DFT results

| compound | space group | system | theory | remark | result | measured |
|---|---|---|---|---|---|---|
| a regular In-O bond near the interface of amorphous SiO2 on amorphous InGaZnO4 (model 2) | - | 0.4 Å into the amorphous SiO2 from interface 1, total charge 0, reaction: In-O + HF → In-F + H-O | HSE06 | one path at one site in one model; the bonds that change differ from those named; not checked against measurements | forward barrier 1.38 eV; reverse barrier 0.06 eV; reaction energy (final less initial state) 1.32 eV | - |
| *N(CH$_3$)$_2$ → *CH$_3$NCH$_2$ + *H on the Al/Co-terminated CoAl(110) facet | - | - | r2SCAN+rVV10//rev-vdW-DF2 | not checked against measurements; the slab's lower magnetic state isn't used | reaction energy (each species adsorbed separately) -1.00 eV | - |
| V_O defect in amorphous InGaZnO$_4$ with a low density of 4.75 g/cm³ | - | - | HISS + transition-state theory with r2SCAN prefactors | a learned potential made the glass; not checked against measurements | standard deviation over samples of the activation energy of the defect's diffusivity (charge +2, 100 to 400 °C) 0.21 eV | - |
| free pair of neutral selenium and silver atoms | - | lowest electronic state located, positive if the negative end points away from Ag | scalar-relativistic r2SCAN | - | dipole moment (2.2 Å apart) 3.63 D | - |
| scandium trialuminide | Pm$\bar{3}$m, cubic | suspended 0.46 nm diameter [100]-oriented nanowire, 4 atoms/cell, cell formula Al$_3$Sc | PBEsol on rescaled r2SCAN geometries | - | density of states at the Fermi level 1.38 states/(eV atom) | - |
| gas-phase reaction ZnH(SiMe3) → ZnH + SiMe3 | - | - | a collision-limit estimate on CCSD(T)//PBE0-D3(BJ) | not checked against measurements | log10 of an upper bound on the high-pressure rate constant in s⁻¹ (200 °C) -14.5; log10 of an upper bound on the high-pressure rate constant in s⁻¹ (300 °C) -8.9; log10 of an upper bound on the high-pressure rate constant in s⁻¹ (400 °C) -4.9 | - |
| glassy Ga$_2$O$_3$ | - | O atom (of a hydroxyl; neighbours Ga at 1.92 Å (which has 5 O), Ga at 1.99 Å (6 O); H at 0.972 Å; 0.97 Å from the defect) at interstitial H (charge -1; as a hydroxyl; nearest metals Ga at 2.3 Å, Ga at 2.5 Å, Ga at 2.6 Å, Ga at 2.9 Å and Ga at 3.2 Å) | LAK on r2SCAN geometries | such values missed their lab check; a learned potential made the glass; metals trap two of the electrons, and in HSE06 such forms are almost never as stable as charge +1; includes a lasting rearrangement of the glass | quadrupole coupling C_Q of ¹⁷O -7.08 MHz; field-gradient asymmetry η 0.45 | - |
| amorphous form of W$_{36}$Si$_{14}$N$_{50}$ | - | spin polarization not included | r²SCAN | not checked against measurements; a learned potential made the glass | density 10.64 g/cm³; density of states at the Fermi level 0.23 states/(eV atom) | - |
| rhodium metal(3 0 1) slab | Fm$\bar{3}$m, cubic | stepped surface with (100) terraces, unreconstructed | r2SCAN+rVV10 on rescaled PBEsol geometries | not checked against measurements | work function 4.78 eV | Rh (Fm-3m): work function = 4.98 eV (thermionic emission) |
| O vacancy in the vicinity of the a-Al$_2$O$_3$/a-ZrO$_2$ interface | - | d = 4.1 Å from interface 2 into a-ZrO$_2$, local coordination 3 × Zr | HSE06 | one site in one model; shallow levels aren't counted; a lower structure may be missing | stable charge with the Fermi level at the VBM of amorphous ZrO2 2 e; stable charge with the Fermi level at the CBM of amorphous ZrO2 0.00 e | - |
| gaseous WO2Cl | - | name: chlorodioxotungsten | binary-encounter-Bethe (BEB) theory on Hartree-Fock orbitals with an ωB97M-V threshold | not checked against measurements; Hartree-Fock's electronic state may differ from DFT's | electron-impact ionization rate coefficient (Maxwellian electrons, kT = 2 eV) 9.7e-17 m³/s; electron-impact ionization rate coefficient (Maxwellian electrons, kT = 3 eV) 1e-15 m³/s; electron-impact ionization rate coefficient (Maxwellian electrons, kT = 5 eV) 8.5e-15 m³/s; electron-impact ionization rate coefficient (Maxwellian electrons, kT = 10 eV) 5.2e-14 m³/s | - |
| clean (100) facet of the cubic polymorph of TaN (distorted structure) | - | C atom (bonded to H and 2 O, and to N of the surface) of intact adsorbed HCOOH, surface coverage 0.65 nm⁻² | r2SCAN+rVV10 | the thin slab distorts; the surface is metastable, as it has a lower form; at best metastable, as a reacted form is lower | bond length C-H 1.10 Å; shortest bond length C-O 1.33 Å; longest bond length C-O 1.55 Å; bond length C-N (to the surface) 1.46 Å; height above the adsorbate-free surface's top heavy atom 1.6 Å | - |